Simulation summary

According to DFT (PBEsol), Al2Ga2P2AsSb [P-4] ((2+2) SL) has an E_form of -0.34 eV atom⁻¹.
At the DFT-LDA level, anatase TiO2 [I41/amd] shows an a of 3.747 Å, a c-axis length of 9.466 Å, a volumetric mass density of 3.991 g cm⁻³, an average distance from each atom to its closest neighbor of 1.915 Å and an average distance d_avg from Ti to the 6 nearest atoms of 1.933 Å. Experiment gives TiO2 (I41/amd) a = 3.776, c = 9.486 Å (anatase) and a density of 3.9 g/cm³ (anatase, theoretical density).
According to BLYP+D3(BJ), InAlAsBi [Pmm2] has an average volume per atom of 30.2 Å^3/atom.
At the hybrid DFT (HSE06) level, GeSi3 [P3m1] shows a calculated energy band gap of 1.00 eV.
According to PBE+D3(BJ), ZrSnSe2S2 [Cm] ((1+1) SL) has an average volume per atom of 24.0 Å^3/atom.
At the r²SCAN+rVV10 level, TiReS2Se2 [P3m1] shows a near-Fermi-level density of states (DOS, window half-width ≈ 0.4 eV) of 0.523 states/eV per atom, a spin polarization ratio near the Fermi energy of 35.39 % and a maximum local spin moment of 0.610 Bohr magnetons.
At the rev-vdW-DF2 level, a nanosheet of C (two monolayers in the same orientation, carbon above carbon) (remark: doubtful) shows a workfunction of 4.42 eV.
At the DFT (PBEsol) level, MgSO [R3m] shows an E_form of -1.30 eV atom⁻¹.
At the DFT-LDA level, SrZnF4 [P4/mmm] (remark: doubtful) shows an orientationally averaged effective hole mass (harmonic average) of 1.797 m_0.
According to rVV10, a nanosheet of NbS2 has a near-Fermi-level density of states (DOS, window half-width ≈ 0.2 eV) of 0.653 states/eV per atom.
According to DFT (r2SCAN), Sr2NbTiO6 [P4/mmm] has a near-Fermi-level density of states (DOS, window half-width ≈ 0.4 eV) of 0.193 states/eV per atom.
At the MACE-MPA-0 (machine-learned potential) level, a sheet of Tl2O (two layers, parallel, Tl over Tl) shows an interlayer binding energy of the bilayer of 0.021 J m⁻².
At the hybrid DFT (HSE06) level, a sheet of InSe (two layers, turned 180°, Se over Se) shows an ionization potential of 6.19 eV.
According to PET-MAD-S 1.6+D3(BJ) (machine-learned potential), Zn2GeSe2S2 [Fmm2] ((1+1) SL) has a Debye temperature ΘD from the average sound velocity of 283.4 K.
According to rev-vdW-DF2, a nanosheet of SnSSe (180°-twisted bilayer, Se-on-S stacking) has an interlayer binding energy of the bilayer of 0.157 J m⁻².
According to DFT (PBEsol), Sr2BiTaO6 [Amm2] has a volumetric mass density of 4.781 g cm⁻³, an average distance from each atom to its closest neighbor of 2.028 Å, an a of 7.686 Å, a lattice parameter b of 6.110 Å, a c-axis length of 9.780 Å and an average distance d_avg from Sr to the 3 nearest atoms of 2.455 Å.